Calculated properties

PET-OMat-S (machine-learned potential) predicts that tetragonal Pd<sub>10</sub>ZnCuBi<sub>2</sub> intermetallic (space group I4/mmm) has a volume of 17.4 Å³/atom.

GGA-PBEsol gives the trigonal cadmium mercury sulfide Cd<sub>2</sub>HgS<sub>3</sub> (11-20) surface (space group P3m1) (4.1 Å thick film) an ionization potential of 5.79 eV.

GGA-PBEsol gives rhombohedral Tl<sub>2</sub>MnGeCl<sub>6</sub> (space group R-3) (remark: not the ground state) a hole mass (harmonic mean over directions) of 0.457 m_e and a largest spin moment on one atom of 4.346 μB.

r²SCAN predicts that monoclinic Pt<sub>2</sub>NiCuAl<sub>6</sub> intermetallic (space group Cm) has a volume of 15.1 Å³/atom.

GGA-PBEsol gives a germanium atom occupying a silicon lattice site in tetragonal palladium tin silicide Pd<sub>5</sub>SnSi (space group P4/mmm) (substituted fraction x = 1/4) a density of states within about 0.4 eV of the Fermi level of 0.205 states/eV per atom.

HSE gives a (100) film of FePt2Ni (about 9 Å thick) a work function of 4.63 eV.

HSE predicts that the (101) surface of tetragonal Nb<sub>2</sub>Pt intermetallic (space group I4/mcm) (12.0 Å thick film) has a calculated band gap of 0.00 eV. Experimentally, bulk Nb2Pt (P42/mnm) has a band gap of 0 eV (a metal, no gap).

GGA-PBEsol gives a lutetium atom occupying an yttrium lattice site in trigonal Y<sub>3</sub>Rh<sub>2</sub>NiIn<sub>3</sub> intermetallic (space group P31m) (substituted fraction x = 1/9) a density of states within about 0.4 eV of the Fermi level of 0.642 states/eV per atom.

LDA predicts that a neutral Cu-on-Zr antisite in ZrTiCu2Si4 (space group P4mm) (32-atom cell) has a density of states within about 0.4 eV of the Fermi level of 0.372 states/eV per atom.

GGA-PBEsol gives neutral aluminum on the nickel site in Heusler HfNi<sub>2</sub>Al (space group Fm-3m) (supercell size: 32 atoms) a density of states within about 0.4 eV of the Fermi level of 0.625 states/eV per atom.

mBEEF gives hexagonal titanium chromium aluminum nitride Ti<sub>4</sub>CrAlN<sub>2</sub> (space group P-6m2) a density of states within about 0.4 eV of the Fermi level of 0.503 states/eV per atom, a spin polarisation near the Fermi level of 10.79 % and a largest spin moment on one atom of 2.923 μB.

BLYP predicts that a neutral rhodium vacancy in trigonal Zr<sub>3</sub>IrRh<sub>2</sub>Zn<sub>3</sub> intermetallic (space group P31m) (supercell size: 27 atoms) has a density of states within about 0.4 eV of the Fermi level of 0.757 states/eV per atom.